{"compound": "intermetallic TiRhCu", "space_group": "C2/c, no. 15", "method": "DFT-r2SCAN", "shortest Rh–neighbor distance in the first coordination shell [angstrom]": 2.513, "longest Rh–X distance (X = first-shell neighbor) [angstrom]": 3.021}
{"compound": "rhodium bromide (RhBr3)", "space_group": "C2/m, no. 12", "method": "HSE06+D3", "shortest Rh–neighbor distance in the first coordination shell [angstrom]": 2.472, "longest Rh–X distance (X = first-shell neighbor) [angstrom]": 2.476}
{"compound": "Ba4RhAsBrCl", "space_group": "P2/m, no. 10", "method": "DFT-r2SCAN", "shortest Rh–neighbor distance in the first coordination shell [angstrom]": 3.056, "longest Rh–X distance (X = first-shell neighbor) [angstrom]": 3.124}